First-principles data

We ran optB88-vdW on a two-dimensional (2D) nanosheet of β-GaS (space group P63/mmc, no. 194) (1-layer-thick film) and found that its electron affinity (EA) is 3.7 eV.
When a (010) slab of ZnGeN2 (space group P21/c, no. 14) (6.4 Å thick) is calculated with r2SCAN, the electron affinity (EA) is 4.2 eV.
We ran PET-OMAD-S (machine-learned potential) on ordered HgS0.2Te0.8 (space group Imm2, no. 44) and found that its lowest zone-centre optic mode frequency (negative when imaginary) is 12.96 cm⁻¹.
We ran PBEsol on Li4SiCPN3 (space group Amm2, no. 38) (remark: doubtful) and found that its orientationally averaged effective hole mass (harmonic average) is 0.914 m₀.
When MgCdZn2O4 (space group I-42m, no. 121) is calculated with PBEsol, the bulk elastic modulus is 128 GPa.
We ran PBE on Ca2PbSnO6 (space group C2/m, no. 12) and found that its average distance between Ca and its 5 nearest neighbours is 2.404 Å.
When PdPtS2 (space group Pmm2, no. 25) is calculated with PBE (remark: doubtful: it includes the strain energy of another functional's geometry), the ΔEf is -0.4 eV per atom.
When CoCuAl (space group P3m1, no. 156) is calculated with MACE-MPA-0 (machine-learned potential), the elastic constant C44 is 58.16 GPa, the Voigt-Reuss-Hill Poisson ratio ν_VRH is 0.320, the polycrystalline longitudinal sound velocity is 5.581 km/s, the shear sound speed (polycrystalline) is 2.869 km/s and the Debye temperature from elastic constants is 415.8 K.
When Zn substituting for Pd in Au2PdSn3 (space group P-3m1) (25% Zn) is calculated with r2SCAN, the electronic DOS in a window of about ±0.4 eV centered on the Fermi energy is 0.361 states/eV per atom.
When SnGeSeTe (space group Pmn21, no. 31) is calculated with rev-vdW-DF2, the calculated widest gap in the density of states around EF is 0.270 eV and the calculated occupied-unoccupied gap is 0.270 eV.
When a neutral O vacancy (site 2 of 2) in Pb3O4 (space group P42/mbc) (28-atom cell, O-rich) is calculated with PW91, the defect formation energy is 1.7 eV.
When substitutional Pb on the Al site (PbAl) in ordered Ga0.5Al0.5N (space group C222, no. 21) (-0.5% (110) biaxial strain ({100} of the parent cubic lattice), 1 out of 8 replaced) is calculated with r2SCAN (remark: doubtful: it includes the strain energy of another functional's geometry), the energy of substitution is 6.6 eV.
When a (110) slab of zinc-blende ZnSe (space group F-43m, no. 216) (10.0 Å thick) is calculated with BLYP+D3(BJ), the calculated minimum direct band gap is 1.870 eV. As measured, bulk ZnSe (F-43m) has a band gap of 2.71 eV (direct).
When a (001) slab of CoPdGeSi (space group P21, no. 4) (14.1 Å thick) is calculated with PBEsol, the WF is 4.7 eV.
We ran PET-OMat-S (machine-learned potential) on C14 Cu2Cd and found that its volume is 15 Å^3/atom.
We ran r²SCAN+rVV10 on a (001) slab of ordered Zr0.5Ti0.5O2 (space group P21, no. 4) (10.3 Å thick) and found that its electron affinity (EA) is 1.5 eV.
We ran MACE-MPA-0 (machine-learned potential) on Li2TaNbS6 (space group R3, no. 146) and found that its volume is 20 Å^3/atom.
When a (11-20) slab of Al2CTe (space group R3m, no. 160) (7.2 Å thick) is calculated with PBEsol, the calculated minimum direct band gap is 0.878 eV.
We ran PBE on a (010) slab of Mg2SnS3 (space group Immm, no. 71) (5.5 Å thick) and found that its electron affinity (EA) is 2.9 eV.
We ran PBE+D3(BJ) on ordered Ga2Se1.5Te1.5 (space group Cm, no. 8) and found that its volume is 24 Å^3/atom.
We ran r²SCAN+rVV10 on a neutral Pt self-interstitial (Pt_i) in WPtS3Te (space group P3m1, no. 156) (24-atom supercell, referenced to the pure elements) (remark: doubtful: it includes the strain energy of another functional's geometry) and found that its defect formation energy is 0.2 eV.
We ran PBE+D3(BJ) on Sb2Te3 (space group Pnma, no. 62) and found that its lattice parameter a is 12.50 Å, its lattice parameter b is 4.219 Å, its unit cell dimension c is 12.01 Å, its density ρ is 6.565 g cm⁻³, its average nearest-neighbor distance is 2.912 Å and its average interlayer spacing is 6.251 Å. Measurements on Sb2Te3 (R-3m) find a density of 6.5 g/cm³ (300 K).
When the (11-20) surface of Pb4S3Se (space group R-3m) (4.2 Å film) is calculated with PBE, the electron affinity (EA) is 3.1 eV.
When a (100) slab of PtCu6 (space group C2/m, no. 12) (12.9 Å thick) is calculated with PBE, the average nearest-neighbor distance is 2.537 Å, the extent of the slab's atomic coordinates along the surface normal is 12.13 Å and the separation of the closest pair of atoms is 2.490 Å.